r²SCAN+rVV10 run on amorphous Si3N4 with 4.3 NH2 and 4.3 NH per nm², WF6 adsorbed, 1.16 nm² cell (remark: one patch of a glass that a learned potential made; the adsorbed molecule has a nearly broken bond; the slab has a lower form) finished: shortest adsorbate–surface F–Si distance (F of the adsorbate, Si of the surface) = 1.81 Å, shortest adsorbate–surface W–N distance (W of the adsorbate, N of the surface) = 2.18 Å, shortest adsorbate–surface F–H distance (F of the adsorbate, H of the surface) = 2.08 Å, maximum W-F bond elongation upon adsorption = 23 %, Bader net charge of the adsorbate = -0.63 e